DFT results

DD-PBE0 on HSE06 geometries run on A-type La2O3, Cr_La, charge 0, spin 3/2, about Cs symmetry, nucleus: O with 1 Cr at 1.86 Å and 3 La at 2.37 to 2.39 Å, 1.86 Å from the atom with the most spin finished: isotropic hyperfine interaction with the oxygen-17 nucleus = 1.12 MHz, anisotropic ¹⁷O hyperfine coupling constant b (A∥ = a + 2b) = 3.56 MHz, ¹⁷O quadrupole coupling constant = -3.45 MHz, site spin magnetisation (Voronoi-cell integration) = 0.036 electrons
HSE run on HfZrO4 in Pc, W on Hf's site next to a vacancy of Zr, polar orthorhombic phase, Hf and Zr in alternate (001) planes, charge -3, spin 1/2, about C1 symmetry, nucleus: O with 1 W at 2.06 Å, 1 Hf at 2.07 Å and 1 Zr at 2.16 Å, 2.06 Å from the atom with the most spin finished: isotropic hyperfine interaction with the oxygen-17 nucleus = -2.51 MHz, anisotropic ¹⁷O hyperfine coupling constant b (A∥ = a + 2b) = -5.27 MHz, ¹⁷O quadrupole coupling constant = 2.88 MHz, electric field gradient asymmetry parameter = 0.81, site spin magnetisation (Voronoi-cell integration) = 0.043 electrons, spin-up minus spin-down p occupation in the atom's PAW sphere = 0.016 electrons
DD-PBE0 on HSE06 geometries run on monoclinic HfO2, Li_i–La_Hf center, charge +2, spin 1, about C1 symmetry, nucleus: O with 1 Li at 2.03 Å, 2 Hf at 2.08 to 2.30 Å, 1 O at 2.22 Å and 1 La at 2.38 Å, with the most spin finished: isotropic hyperfine interaction with the oxygen-17 nucleus = -32.4 MHz, anisotropic ¹⁷O hyperfine coupling constant b (A∥ = a + 2b) = -41.8 MHz, ¹⁷O quadrupole coupling constant = -8.71 MHz, site spin magnetisation (Voronoi-cell integration) = 0.526 electrons
PBEsol on HSE06 geometries run on α-Al2O3 in R-3c, interstitial Ru, charge +1, spin 1/2, about Ci symmetry, nucleus: O with 4 Al at 1.89 to 2.13 Å and 1 Ru at 2.08 Å, 2.08 Å from the atom with the most spin, mean of 4 alike finished: isotropic hyperfine interaction with the oxygen-17 nucleus = -4.64 MHz, anisotropic ¹⁷O hyperfine coupling constant b (A∥ = a + 2b) = -1.61 MHz, site spin magnetisation (Voronoi-cell integration) = 0.006 electrons
DD-PBE0 on HSE06 geometries run on wurtzite ZnO in P63mc, no. 186, Mg_Zn–Ag_Zn center, charge +1, spin 1, about C1 symmetry, nucleus: O with 3 Zn at 1.96 to 2.01 Å and 1 Ag at 2.08 Å, 2.08 Å from the atom with the most spin finished: isotropic hyperfine interaction with the oxygen-17 nucleus = -12.3 MHz, anisotropic ¹⁷O hyperfine coupling constant b (A∥ = a + 2b) = -14.5 MHz, ¹⁷O quadrupole coupling constant = -2.84 MHz, site spin magnetisation (Voronoi-cell integration) = 0.209 electrons
HSE run on cubic MgO in Fm-3m, no. 225, V_O–Li_Mg center, charge 0, spin 1/2, about C4v symmetry, nucleus: O with 6 Mg at 2.09 to 2.11 Å, 4.66 Å from the atom with the most spin, mean of 4 alike finished: isotropic hyperfine interaction with the oxygen-17 nucleus = -1.30 MHz, anisotropic ¹⁷O hyperfine coupling constant b (A∥ = a + 2b) = -0.14 MHz, ¹⁷O quadrupole coupling constant = -0.05 MHz, site spin magnetisation (Voronoi-cell integration) = 0.001 electrons
r2SCAN on HSE06 geometries run on monoclinic ZrO2 in P21/c, no. 14, Nb_Zr, charge 0, spin 1/2, about C1 symmetry, nucleus: O with 2 Zr at 2.07 to 2.08 Å and 1 Nb at 2.08 Å, 2.08 Å from the atom with the most spin (remark: in a test radical the isotropic part was over 25% off the all-electron value) finished: isotropic hyperfine interaction with the oxygen-17 nucleus = 0.65 MHz, anisotropic ¹⁷O hyperfine coupling constant b (A∥ = a + 2b) = -1.76 MHz
HSE run on cubic Y2O3 in Ia-3, Al on Y's site, charge +2, spin 1, on the Y site with 6 O at a mean 2.28 Å, about C2 symmetry, nucleus: O with 4 Y at 2.22 to 2.38 Å, 2.74 Å from the atom with the most spin, mean of 2 alike finished: isotropic hyperfine interaction with the oxygen-17 nucleus = -7.30 MHz, anisotropic ¹⁷O hyperfine coupling constant b (A∥ = a + 2b) = -6.48 MHz, site spin magnetisation (Voronoi-cell integration) = 0.074 electrons, s-projected spin magnetization within the atom's PAW sphere = 0.002 electrons, spin-up minus spin-down p occupation in the atom's PAW sphere = 0.069 electrons
PBEsol on HSE06 geometries run on monoclinic Ga2O3, Hf_Ga–Be_Ga center, charge +1, spin 1/2, on the Ga site with 4 O at a mean 1.84 Å and the Ga site with 6 O at a mean 2.00 Å, about C1 symmetry, nucleus: O with 1 Be at 1.60 Å and 2 Ga at 1.83 to 1.94 Å, 2.66 Å from the atom with the most spin finished: isotropic hyperfine interaction with the oxygen-17 nucleus = -4.40 MHz, anisotropic ¹⁷O hyperfine coupling constant b (A∥ = a + 2b) = -13.0 MHz, ¹⁷O quadrupole coupling constant = 4.38 MHz, site spin magnetisation (Voronoi-cell integration) = 0.083 electrons
HSE run on hexagonal GeO2, Y_Ge–N_O center, charge +1, spin 1/2, about C1 symmetry, nucleus: O with 2 Ge at 1.75 Å, 2.81 Å from the atom with the most spin (remark: a lower, rearranged state exists) finished: isotropic hyperfine interaction with the oxygen-17 nucleus = -2.39 MHz, anisotropic ¹⁷O hyperfine coupling constant b (A∥ = a + 2b) = -2.60 MHz, ¹⁷O quadrupole coupling constant = -9.10 MHz, electric field gradient asymmetry parameter = 0.27, site spin magnetisation (Voronoi-cell integration) = 0.013 electrons, spin-up minus spin-down p occupation in the atom's PAW sphere = 0.011 electrons
PBEsol on HSE06 geometries run on zircon (ZrSiO4), N_O, charge +3, spin 1, about C1 symmetry, nucleus: O with 1 Si at 1.63 Å and 2 Zr at 2.12 to 2.27 Å, 2.91 Å from the atom with the most spin (remark: this charge is never the stable one; a lower, rearranged state exists) finished: isotropic hyperfine interaction with the oxygen-17 nucleus = -1.62 MHz, anisotropic ¹⁷O hyperfine coupling constant b (A∥ = a + 2b) = -1.26 MHz, ¹⁷O quadrupole coupling constant = -2.48 MHz, site spin magnetisation (Voronoi-cell integration) = 0.013 electrons
HSE run on low quartz (SiO2), S_O–Mg_Si center, charge -1, spin 1/2, about C1 symmetry, nucleus: O with 2 Si at 1.61 to 1.62 Å, 3.17 Å from the atom with the most spin finished: isotropic hyperfine interaction with the oxygen-17 nucleus = -11.0 MHz, anisotropic ¹⁷O hyperfine coupling constant b (A∥ = a + 2b) = -2.58 MHz, ¹⁷O quadrupole coupling constant = -5.52 MHz, electric field gradient asymmetry parameter = 0.22, site spin magnetisation (Voronoi-cell integration) = 0.022 electrons, s-projected spin magnetization within the atom's PAW sphere = 0.001 electrons